single Pd_Si defect 1.9 Å beneath the Si-terminated TaSi$_{2}$(10$\bar{1}$2) surface by RPBE on rescaled rev-vdW-DF2 geometries (remark: the same calculation in rev-vdW-DF2 missed its lab check on pure metals) => substitution energy (Pd taken from solid Pd, Si returned to solid Si) 1.05 eV, segregation energy (from the like site 4.2 Å deep, negative if this site is favored) -0.13 eV